DD-RSH-CAM gives an As-on-Sb substitution in zinc-blende gallium antimonide [F-43m, #216] an only stable charge state of 0.00 e.
r²SCAN predicts that the Σ25 (430)[001] symmetric tilt grain boundary in CsCl-type RuAl (remark: not checked against measurements; may depend on the cell's size) has an interfacial energy of the grain boundary of 1.488 J m⁻² and an excess volume per area, ΔV/A of 0.27 Å.
RPBE//r2SCAN+rVV10 predicts that the reaction Mg* + ZrCl4(g) → [1 Zr in Mg's place, with 2 Cl adsorbed]* + MgCl2(g) at a top Mg atom (originally bonded to 5 O) on clean MgO(100) surface (surface unit cell of 1.41 nm²) (remark: not checked against measurements) has a ΔE of the conversion reaction of -0.30 eV.
r²SCAN predicts that a Zn atom (bonded to 4 O; 3.17 Å from the defect) at an O vacancy holding one H (charge -1; as H on metal; the missing O was bonded to 2 In, 1 Ga and 1 Zn; nearest metals In at 2.0 Å, In at 2.2 Å, Ga at 2.2 Å, Zn at 2.3 Å and Ga at 3.5 Å) in amorphous In-Ga-Zn-O (In:Ga:Zn = 1:3:2) (remark: such values missed their lab check; a learned potential made the glass; metals trap two of the electrons, and in HSE06 such forms are almost never as stable as charge +1) has a nuclear quadrupole coupling constant C_Q of ⁶⁷Zn of 23.6 MHz and an electric-field-gradient (EFG) asymmetry η of 0.66.
transition-state theory on HSE06-D3(BJ)//r2SCAN+rVV10 predicts that the reaction Si-H* + AlMe2(OiPr) → Si-AlMe(OiPr)* + CH4 (ligand exchange on a hydrogen-ended surface) on Si(111), with one H on each top Si atom (1.15 nm² cell) (remark: not checked against measurements) has a log10 k for the surface reaction of the adsorbed reactant (k in s⁻¹, 100 °C) of -4.2, a log10 k for the surface reaction of the adsorbed reactant (k in s⁻¹, 200 °C) of -0.9, a log10 k for the surface reaction of the adsorbed reactant (k in s⁻¹, 300 °C) of 1.3 and a log10 k for the surface reaction of the adsorbed reactant (k in s⁻¹, 400 °C) of 2.8.
RPBE on rescaled rev-vdW-DF2 geometries gives a single titanium atom substituted into the palladium lattice 3.9 Å beneath the (100) face (remark: the same calculation in rev-vdW-DF2 missed its lab check on pure metals) a substitution energy of Ti for Pd relative to bulk Ti and bulk Pd of -3.22 eV.
r²SCAN gives a Zn atom (bonded to 4 O; 4.00 Å from the defect) at interstitial H (charge +1; as a hydroxyl; nearest metals Zn at 2.2 Å, Zn at 2.5 Å, Zn at 2.5 Å, In at 2.7 Å and Zn at 3.1 Å) in amorphous In-Ga-Zn-O (In:Ga:Zn = 1:1:2) (remark: not checked against measurements; a learned potential made the glass; without the cell's charged background, about 0.2 eV higher per unit of positive charge; with the core hole its sign may differ) an initial-state Zn 1s binding energy relative to the average for zinc in the defect-free film of -0.16 eV and a ΔEB(Zn 1s, initial state) with respect to the same site in the defect-free cell of 0.00 eV.
transition-state theory on r2SCAN+rVV10 predicts that a single W adatom on a single pseudomorphic layer of Al on Ru(0001) (remark: not checked against measurements; functionals disagree on its spin; the added element's arrangement is assumed) has an adatom hop rate per path along the easy diffusion direction at 25 °C of 6.4e+07 s⁻¹, an adatom hop rate per path along the easy diffusion direction at 100 °C of 5.3e+08 s⁻¹, an adatom hop rate per path along the easy diffusion direction at 250 °C of 6e+09 s⁻¹ and an adatom hop rate per path along the easy diffusion direction at 400 °C of 2.3e+10 s⁻¹.